DFT results

Compound, Case, Method, Remark, Ionization potential [eV]
PtSe4Sn, "free-standing 2D crystal, -1.5% in-plane biaxial strain", DFT (PBE), -, 5.39
CdSe2Sn, "free-standing 2D crystal, lattice fixed to that of SnHgSe2", SCAN, doubtful, 5.67
CdI2, "sheet, +4% biaxial strain in its plane", DFT (PBE), -, 6.63
S3SeTi2, "free-standing 2D crystal, -2% uniaxial strain along the shortest lattice vector", DFT (PBE), doubtful, 6.20
gallium(II) telluride, free-standing 2D crystal, PBE+D3, -, 5.30
Bi5SbSeTe8, free-standing 2D crystal, DFT-LDA, -, 5.44
germanium(II) oxide, free-standing 2D crystal, DFT (PBEsol), -, 5.74
SnSc2Te4, sheet, DFT-LDA, -, 5.14
Se6Sn2Ti, "free-standing 2D crystal, +3% uniaxial strain along the shortest lattice vector", DFT (PBE), -, 5.81
BiOI, "sheet, +3% uniaxial strain along a shortest lattice vector, other dimensions held", DFT-LDA, -, 6.44
CrO6W, "free-standing 2D crystal, +2% in-plane biaxial strain", DFT (PBE), doubtful, 9.04
YInTe2Cl2, "sheet, +1.2% biaxial strain in its plane", DFT (PBEsol), doubtful, 5.85
zirconium diselenide, free-standing 2D crystal, r2SCAN meta-GGA, -, 6.01
Ga3S2Se4Tl3, free-standing 2D crystal, DFT (PBE), doubtful, 5.71
In3SSe2, free-standing 2D crystal, PBEsol+D3(BJ), doubtful, 5.98
HfSSe, free-standing 2D crystal, DFT (PBEsol), -, 5.67
HfSe6TiZr, "free-standing 2D crystal, +1.5% in-plane biaxial strain", LAK, -, 6.08
InSSbTe2, free-standing 2D crystal, PBE+SOC, doubtful, 5.36
Bi3InSSeTe4, free-standing 2D crystal, PBE+D3, doubtful, 5.28
HfSe4Zr, "free-standing 2D crystal, +3% in-plane biaxial strain", HSE06@PBE, -, 6.19
HfS2, sheet, HSEsol, -, 7.02
Ge3Si3P4As2, "sheet, +2% biaxial strain in its plane", DFT (PBE), -, 5.48
CdF2, sheet, PBEsol+D3, -, 8.81
aluminium oxychloride, free-standing 2D crystal, DFT (PBEsol), -, 7.84